| Compound | Space group | Theory | Remark | Net magnetic moment [μB/atom] |
|---|---|---|---|---|
| Ba2LaRh | P4/nmm | r2SCAN+rVV10 | the magnetic order is undecided | 0.01 |